Q: What does DFT (PBEsol) give for the (110) surface of ScTaFe (Fmmm) (6.8 Å film) (remark: doubtful)?
A: The average nearest-neighbor distance is 2.500 Å, the film thickness (nucleus to nucleus) is 6.263 Å and the minimum atomic pair distance r_min is 2.421 Å.

Task: estimate the DFT-LDA result for MoTe2 (P21/m).
Answer: N(E) within ~0.4 eV of E_F 0.379 states/eV per atom

Task: estimate the vdW-DF-cx result for a free-standing 2D crystal of LuNbS6 (Pm) (number of layers: 2) (remark: doubtful).
Answer: WF 5.95 eV

Q: What does DFT (PBE) give for the (001) surface of orthorhombic-I HfO2 (Pbca) (15.1 Å film) (remark: doubtful: it includes the strain energy of another functional's geometry)?
A: The surface formation energy is 1.68 J/m2.